Simulation summary

formula & symmetry & case & functional & result \\
\hline
tetragonal tungsten molybdenum oxide WMoO6 & P4/mmm & under an applied pressure of 2.5 GPa & PET-MAD-S 1.6 (machine-learned potential) & V/N 13.5 Å3/atom \\
BaNi2Al2O7 & P-1 & - & PBE+U & maximum atom-resolved spin moment 2.070 Bohr magnetons \\
rhombohedral cadmium zinc oxide CdZnO2 & R-3m & - & DFT-PBE & transverse elastic wave velocity in the polycrystal 2.897 km/s; Debye temperature from elastic constants 426.3 K \\
4H-SiC & P63mc & +1.2% biaxial strain in the (0001) plane & DFT-r2SCAN & total energy per atom referenced to zero strain 5.174 meV atom⁻¹; mean in-plane stress (negative in compression) 7.114 GPa \\
InAlPSb & R3m & on the lattice of InGaPSb & DFT-PBE & DOS within ~0.2 eV of E_F 0.074 states/eV per atom \\
trigonal Si4C3Ge & P3m1 & - & rev-vdW-DF2 & formation enthalpy 0.03 eV per atom \\
hexagonal La2MoN2O2 & P-6m2 & under an applied pressure of 20 GPa & SevenNet-l3i5 (machine-learned potential) & V/N 14.1 Å3/atom \\
rhombohedral Mn3SeO6 & R-3 & - & DFT-PBE & formation enthalpy -1.19 eV per atom \\
tetragonal intermetallic MnFe5Ni6 & P4/mmm & -3% (001) biaxial strain, out-of-plane dimension fixed & DFT-PBEsol & DOS within ~0.4 eV of E_F 0.990 states/eV per atom; electron spin polarization in an energy window around E_F -1.40 %; maximum atom-resolved spin moment 2.376 Bohr magnetons; mean in-plane stress (negative in compression) -15.51 GPa \\
AgCuIn & P3m1 & - & DFT-PBEsol & formation enthalpy 0.13 eV per atom \\
L12-ordered Fe3Au & - & - & EAM (force field) & Hill shear modulus 40.82 GPa; Young's modulus (Voigt–Reuss–Hill average) 111.0 GPa; C11 156.2 GPa; C12 118.5 GPa; C44 68.08 GPa; Hill-averaged Poisson ratio 0.359 \\
hexagonal intermetallic ScAuGa & P63mc & +1.6% (0001) biaxial strain, out-of-plane dimension fixed & LAK & DOS within ~0.2 eV of E_F 0.608 states/eV per atom \\